- LiCuAg2Cl4 (No. 25): GFN1-xTB (tight binding) energy relative to the I-42m ordering -1.910 meV atom⁻¹
- CBr4 (C2/c), at 8 GPa: HSE12s calculated bandgap energy 3.56 eV
- MgMnRu2 (No. 166), +3% isotropic strain within the (0001) plane: SevenNet-0 (machine-learned potential) E(ε) − E(0) 11.79 meV atom⁻¹, average in-plane stress (σxx + σyy)/2 (tensile > 0) 4.881 GPa
- molybdic oxide-II, -3% uniaxial deformation along [100]: r2SCAN+rVV10 longest center-to-vertex distance in the Mo coordination polyhedron 1.939 Å, ⟨ε⊥⟩ 0.895 %
- TiNbMo14 (No. 65), +1.5% uniaxial deformation along [001]: DFT (r2SCAN) longest center-to-vertex distance in the Ti coordination polyhedron 2.796 Å, ⟨ε⊥⟩ -0.467 %
- LiLa2RuO6 (P21/c), -2% uniaxial strain along [100]: DFT (r2SCAN) net magnetic moment μ 0.30 μB per atom
- antifluorite potassium chlorostannate, -1% isotropic strain within the (001) plane: DFT (r2SCAN) mass per unit volume 2.750 g/cm^3, nearest-neighbor distance averaged over all atoms 2.675 Å, shortest Sn–neighbor distance in the first coordination shell 2.436 Å, longest center-to-vertex distance in the Sn coordination polyhedron 2.446 Å, out-of-plane strain normal to (001) 1.017 %; vs measured: unstrained K2SnCl6 (cubic, Fm-3m): density = 2.71 g/cm³
- GeMoSe3Te (No. 6), using the SnMoSe3Te cell parameters: rev-vdW-DF2 D(E) averaged from about 0.2 eV below to about 0.2 eV above EF 0.492 states/eV per atom
- Lu2NbVO8 (C2), at 1.5 GPa: DFT (r2SCAN) calculated bandgap energy 2.94 eV
- ZrSeTe (I212121): GW (G0W0 from r2SCAN) photon energy at which the absorption coefficient reaches 10 μm⁻¹ 2.660 eV, reflectance (589 nm) 23.02 %, refractive index at 589 nm 2.845, extinction coefficient κ (λ = 589 nm) 0.000, refractive index at 193 nm 1.418, extinction coefficient κ (λ = 193 nm) 1.490
- MgPbSn2Se4 (No. 10): MACE-MPA-0 (machine-learned potential) V/N 27.0 Å³/atom
- chalcopyrite zinc tin diphosphide (No. 122), +2% (001) biaxial strain, out-of-plane dimension fixed: B3LYP calculated minimum direct energy gap 1.658 eV, 50th-percentile optical transition energy 4.881 eV; vs measured: unstrained ZnSnP2 (chalcopyrite, I-42d): band gap = 1.45 eV